unsupported (100) nanosheet comprising 8 cationic layers of t-HfO₂ (P42/nmc), planes indexed in a 3.6 Å × 3.6 Å × 5.2 Å cell, peroxide-type O adatom coverage of 1 per 37 Å² cell on each face
functional: LDA on r²SCAN+rVV10 geometries
remark: not checked against measurements
total energy of the corresponding bulk phase relative to the bulk m-phase (P21/c): 114.6 meV per cation

4-cation-layer free-standing (111) slab of cubic P4̄3m ZrO₂, bare slab, symmetry preserved
functional: r²SCAN+rVV10
remark: not checked against measurements
total energy of the corresponding bulk phase relative to the bulk m-phase (P21/c): 88.4 meV per cation

unsupported 3-cation-layer Hf₀.₅Zr₀.₅O₂ (101) slab cleaved from the centrosymmetric orthorhombic Pbcn phase, bare slab with cations ordered in alternating Hf and Zr planes, Miller indices for a 4.9 × 5.7 × 5.2 Å cell
functional: HSE06 on r²SCAN+rVV10 geometries
remark: not checked against measurements
total energy of the corresponding bulk phase relative to the bulk m-phase (P21/c): 84.1 meV per cation